Simulation summary

compound  space group  system  method  substitution energy [eV]
NbNiSi  F$\bar{4}$3m  Fe-for-Ni substitution, 1 of 8 replaced  SevenNet-l3i5 (machine-learned potential)  -0.35